Calculated properties

At the vdW-DF3-opt2 level, tetragonal La<sub>5</sub>Si<sub>3</sub> (#140) shows a spin moment of lanthanum of 0.00 μ_B.